Simulation summary

KAlS₂ (space group I-42d) by r2SCAN+rVV10 -> mass density 2.21 g/cm³, energy above the lowest-energy combination of other phases 55 meV per atom, cohesive energy 4.18 eV atom⁻¹
BaSrTaMoO₆ (space group P6₃/mmc) by r2SCAN meta-GGA -> volume 13.6 Å³/atom
Ag₂PtCl₆ (space group P-31m) by HSE06 hybrid DFT -> computed bandgap 1.87 eV
NaAgIn2Se4 (space group I-4) by r2SCAN+rVV10 -> mass density 4.88 g/cm³, energy above the lowest-energy combination of other phases 33 meV per atom, cohesive energy 3.27 eV atom⁻¹
Fe₃PdB (space group Pm-3m), double counting: fixed, kelvin: 600 by PBEsol+DMFT at 600 K with a fixed double counting -> spectral weight on magnetic ions normalised to the total at the poorer edge of the DMFT energy gap, assigned 0 if there is no gap or a broad band sets it 0.0 %, average long-lived magnetic moment of the Fe atoms from DMFT 1.9 Bohr magnetons
CoHfF₆ (space group P-1) by r2SCAN+U -> volume 15.1 Å³/atom
KHgScO₃ (space group P-1) by HSE06 hybrid DFT -> computed direct band gap 3.87 eV
Sr₇P₂N₈ (space group Cmce) by r2SCAN meta-GGA -> mass density 4.44 g/cm³, energy above the lowest-energy combination of other phases 107 meV per atom, cohesive energy 4.33 eV atom⁻¹, Fermi-level density of states 0.15 per eV per atom